Calculated properties

Formula	Space group	Case	Theory	Result
tetragonal KVO2	P4/mmm	-	MACE-MPA-0 (machine-learned potential)	frequency of the lowest Γ-point optical mode (negative values denote imaginary frequencies) -455.4 cm⁻¹
trigonal Zn3S2Se	P3m1	+2.4% biaxial strain in the (0001) plane	DFT-PBEsol	frequency of the lowest Γ-point optical mode (negative values denote imaginary frequencies) 36.15 cm⁻¹; one-third of the trace of the high-frequency dielectric tensor 6.594; long-wavelength refractive index n∞ averaged over polarisation directions 2.568
NbS2	-	2D slab, +3% biaxial strain in its plane	PET-OMat-S (machine-learned potential)	frequency of the lowest Γ-point optical mode (negative values denote imaginary frequencies) 189.0 cm⁻¹
trigonal HfAsI	P3m1	-	PET-OMAD-S+D3(BJ) (machine-learned potential)	frequency of the lowest Γ-point optical mode (negative values denote imaginary frequencies) 86.70 cm⁻¹
cubic LiIn	Fd-3m	-	DFT-PBEsol	frequency of the lowest Γ-point optical mode (negative values denote imaginary frequencies) 131.8 cm⁻¹
hexagonal Ti	P6/mmm	at 2 GPa	GFN1-xTB (tight binding)	frequency of the lowest Γ-point optical mode (negative values denote imaginary frequencies) -56.79 cm⁻¹
monoclinic Cd2InVO6	C2/m	-	DFT-PBEsol	frequency of the lowest Γ-point optical mode (negative values denote imaginary frequencies) -109.0 cm⁻¹
trigonal PdCo2	P-3m1	-	EAM (force field)	frequency of the lowest Γ-point optical mode (negative values denote imaginary frequencies) 92.12 cm⁻¹
trigonal Si2GeSn	P3m1	+2% biaxial strain in the (0001) plane	DFT-PBE	frequency of the lowest Γ-point optical mode (negative values denote imaginary frequencies) 58.36 cm⁻¹
rhombohedral TaNbC2	R-3m	-	DFT-PBE	frequency of the lowest Γ-point optical mode (negative values denote imaginary frequencies) 97.93 cm⁻¹
tetragonal BaCuHfO4	I4mm	-	PET-OMat-S (machine-learned potential)	frequency of the lowest Γ-point optical mode (negative values denote imaginary frequencies) -67.59 cm⁻¹
trigonal InGaPAs	P3m1	-1% uniaxial strain along [0001]	DFT-PBE	frequency of the lowest Γ-point optical mode (negative values denote imaginary frequencies) 52.03 cm⁻¹
NiAs-type SnCu	-	+1% uniaxial strain along [0001]	DFT-r2SCAN	frequency of the lowest Γ-point optical mode (negative values denote imaginary frequencies) 107.0 cm⁻¹
tetragonal Co2GaAl	P4/mmm	-	AM05	frequency of the lowest Γ-point optical mode (negative values denote imaginary frequencies) 195.5 cm⁻¹
TiO2-II	-	-1.5% uniaxial strain along [001]	GFN1-xTB (tight binding)	frequency of the lowest Γ-point optical mode (negative values denote imaginary frequencies) 142.4 cm⁻¹
zincblende CuCl	F-43m	+0.75% biaxial strain in the (110) plane	GFN1-xTB (tight binding)	frequency of the lowest Γ-point optical mode (negative values denote imaginary frequencies) 214.1 cm⁻¹
hexagonal CdMgPF	P-6m2	-	PET-MAD-S 1.6 (machine-learned potential)	frequency of the lowest Γ-point optical mode (negative values denote imaginary frequencies) -199.5 cm⁻¹
rhombohedral BaAl2ZrO6	R32	-	SevenNet-l3i5 (machine-learned potential)	frequency of the lowest Γ-point optical mode (negative values denote imaginary frequencies) -229.2 cm⁻¹
orthorhombic Al3P2N	Cmc21	-	DFT-PBEsol	frequency of the lowest Γ-point optical mode (negative values denote imaginary frequencies) 117.0 cm⁻¹; one-third of the trace of the high-frequency dielectric tensor 8.140; long-wavelength refractive index n∞ averaged over polarisation directions 2.853
L12 LaPd3	-	-3% biaxial strain in the (001) plane, other dimensions held	DFT-PBE	frequency of the lowest Γ-point optical mode (negative values denote imaginary frequencies) 100.8 cm⁻¹
orthorhombic LiHTe	Pmc21	-	DFT-PBE	frequency of the lowest Γ-point optical mode (negative values denote imaginary frequencies) 22.43 cm⁻¹; one-third of the trace of the high-frequency dielectric tensor 3.961; long-wavelength refractive index n∞ averaged over polarisation directions 1.990
orthorhombic InAlAsBi	Pmm2	-	DFT-PBE	frequency of the lowest Γ-point optical mode (negative values denote imaginary frequencies) 42.46 cm⁻¹
hexagonal Zn2InAlO5	P63/mmc	+1% biaxial strain in the (0001) plane	DFT-PBEsol	frequency of the lowest Γ-point optical mode (negative values denote imaginary frequencies) 39.19 cm⁻¹; one-third of the trace of the high-frequency dielectric tensor 4.272; long-wavelength refractive index n∞ averaged over polarisation directions 2.067; birefringence Δn (ne − no) -0.038
BiSbSe2	P3m1	-	PET-OMat-S+D3(BJ) (machine-learned potential)	frequency of the lowest Γ-point optical mode (negative values denote imaginary frequencies) 18.36 cm⁻¹